Computed values

| formula | symmetry | functional | elastic constant (C44) [GPa] | elastic constant (C55) [GPa] | elastic constant (C66) [GPa] | elastic constant (C15) [GPa] | elastic constant (C25) [GPa] | elastic constant (C35) [GPa] |
|---|---|---|---|---|---|---|---|---|
| Au3Pd4Pt2 | C2/m, no. 12 | r²SCAN | 71.0 | 71.0 | 72.3 | -0.6 | -0.5 | -2.1 |